{"compound": "ordered CdTe0.2S0.8", "space_group": "I-4m2, #119", "method": "r²SCAN and r²SCAN+rVV10", "remark": "signs depend on the cell's orientation", "lattice contribution to the linear electro-optic coefficient r51 [pm/V]": 1.00, "lattice contribution to the linear electro-optic coefficient r13 [pm/V]": 0.92}
{"compound": "ordered Mg0.5Zn0.5Se", "space_group": "P3m1, #156", "method": "r²SCAN and r²SCAN+rVV10", "remark": "signs depend on the cell's orientation", "lattice contribution to the linear electro-optic coefficient r22 [pm/V]": 0.31, "lattice contribution to the linear electro-optic coefficient r33 [pm/V]": -0.31, "lattice contribution to the linear electro-optic coefficient r13 [pm/V]": -0.04, "lattice contribution to the linear electro-optic coefficient r51 [pm/V]": 0.15}
{"compound": "LiNb3O8", "space_group": "Cm", "method": "r²SCAN", "remark": "signs depend on the cell's orientation", "lattice contribution to the linear electro-optic coefficient r62 [pm/V]": -11.0, "lattice contribution to the linear electro-optic coefficient r42 [pm/V]": 5.10, "lattice contribution to the linear electro-optic coefficient r11 [pm/V]": -3.11, "lattice contribution to the linear electro-optic coefficient r33 [pm/V]": 4.39, "lattice contribution to the linear electro-optic coefficient r51 [pm/V]": -2.50, "lattice contribution to the linear electro-optic coefficient r21 [pm/V]": -2.02}
{"compound": "GeMgNa2O4", "space_group": "Pc, #7", "method": "r²SCAN", "remark": "signs depend on the cell's orientation", "lattice contribution to the linear electro-optic coefficient r11 [pm/V]": -0.96, "lattice contribution to the linear electro-optic coefficient r31 [pm/V]": 0.55, "lattice contribution to the linear electro-optic coefficient r53 [pm/V]": 0.45, "lattice contribution to the linear electro-optic coefficient r62 [pm/V]": 0.40, "lattice contribution to the linear electro-optic coefficient r21 [pm/V]": 0.39, "lattice contribution to the linear electro-optic coefficient r51 [pm/V]": 0.13}
{"compound": "Na2S4O6·2H2O", "space_group": "C2, #5", "method": "r²SCAN", "remark": "signs depend on the cell's orientation", "lattice contribution to the linear electro-optic coefficient r43 [pm/V]": 2.27, "lattice contribution to the linear electro-optic coefficient r63 [pm/V]": -1.06, "lattice contribution to the linear electro-optic coefficient r41 [pm/V]": -0.98, "lattice contribution to the linear electro-optic coefficient r12 [pm/V]": -0.69, "lattice contribution to the linear electro-optic coefficient r32 [pm/V]": 0.36, "lattice contribution to the linear electro-optic coefficient r61 [pm/V]": 0.33}
{"compound": "Ag2GeSe2S", "space_group": "Cmc21", "method": "r²SCAN and r²SCAN+rVV10", "remark": "signs depend on the cell's orientation", "lattice contribution to the linear electro-optic coefficient r33 [pm/V]": -3.42, "lattice contribution to the linear electro-optic coefficient r51 [pm/V]": 2.39, "lattice contribution to the linear electro-optic coefficient r23 [pm/V]": 1.72, "lattice contribution to the linear electro-optic coefficient r13 [pm/V]": 1.61, "lattice contribution to the linear electro-optic coefficient r42 [pm/V]": 0.59}
{"compound": "B3Cd5ClO9", "space_group": "Cm, #8", "method": "r²SCAN", "remark": "signs depend on the cell's orientation", "lattice contribution to the linear electro-optic coefficient r13 [pm/V]": 2.16, "lattice contribution to the linear electro-optic coefficient r11 [pm/V]": 1.78, "lattice contribution to the linear electro-optic coefficient r62 [pm/V]": 2.71, "lattice contribution to the linear electro-optic coefficient r33 [pm/V]": 0.90, "lattice contribution to the linear electro-optic coefficient r31 [pm/V]": 0.49, "lattice contribution to the linear electro-optic coefficient r23 [pm/V]": 1.29}
{"compound": "Mg3O6Te", "space_group": "R3, #146", "method": "r²SCAN", "remark": "signs depend on the cell's orientation", "lattice contribution to the linear electro-optic coefficient r33 [pm/V]": 0.18, "lattice contribution to the linear electro-optic coefficient r13 [pm/V]": -0.60, "lattice contribution to the linear electro-optic coefficient r11 [pm/V]": 0.07, "lattice contribution to the linear electro-optic coefficient r22 [pm/V]": 0.07, "lattice contribution to the linear electro-optic coefficient r41 [pm/V]": -0.14, "lattice contribution to the linear electro-optic coefficient r51 [pm/V]": 0.09}